Calculated properties

Formula, Symmetry, System, Theory, Mean lattice thermal conductivity at 300 K by the Boltzmann equation in a learned potential [W/(m K)], Lattice thermal conductivity in its best direction at 300 K by the Boltzmann equation in a learned potential [W/(m K)], Lattice thermal conductivity in its worst direction at 300 K by the Boltzmann equation in a learned potential [W/(m K)], Ratio of the best direction's lattice thermal conductivity to the worst's at 300 K by the Boltzmann equation in a learned potential, Mean lattice thermal conductivity with one isotope of each element at 300 K by the Boltzmann equation in a learned potential [W/(m K)], "Mean width of the phonons, as a share of their frequency, at 300 K by the Boltzmann equation in a learned potential [%]"
tetragonal SrIF, "P4/nmm, #129", temperature: 300, "Boltzmann equation in PET-MAD, on a structure that the potential relaxed and DFT didn't", 2.24, 3.07, 0.58, 5.33, 2.24, 3.1
spinel ZnRh2O4, -, temperature: 300, "Boltzmann equation in PET-MAD, on a structure that the potential relaxed and DFT didn't", 45.47, 45.47, 45.47, 1.00, 47.39, 0.3
SrTiB2O6, R-3, temperature: 300, Boltzmann equation in PET-MAD (on a structure that the potential relaxed and DFT didn't), 4.90, 5.20, 4.10, 1.26, 4.90, 2.4
marcasite-type OsP2, "Pnnm, #58", temperature: 300, Boltzmann equation in PET-OMAD (on a structure that the potential relaxed and DFT didn't), 34.90, 40.30, 28.7, 1.41, 35.40, 0.6